Formula; Space group; Theory; Mean Cd-site bond distance (CN = 3) [Å]
SnCdSeTe; Pm; rVV10; 2.894